{"compound": "MgBaB₂O₅", "space_group": "C2", "system": "-0.5% biaxial strain in the (100) plane", "method": "DFT-PBEsol", "lowest Γ-point phonon frequency excluding acoustic modes (imaginary reported as negative) [cm^-1]": 109.3}
{"compound": "InYSSe", "space_group": "R3m", "method": "DFT-r2SCAN", "bulk modulus K [GPa]": 30}
{"compound": "SrPtGe3", "space_group": "Fmm2", "method": "HSEsol", "theoretical bandgap [eV]": 0.00, "observed": "SrPtGe3 (BaNiSn3 type, I4mm): band gap 0 eV (a metal, no gap)"}
{"compound": "CuAu₃", "space_group": "Pm3̄m", "method": "SCAN", "remark": "doubtful: the k-mesh, or the interpolation on it, may be too coarse", "DOS near EF (about ±0.2 eV) [states/eV per atom]": 0.322, "mean Fermi velocity ⟨vF⟩ [10⁵ m/s]": 8.460}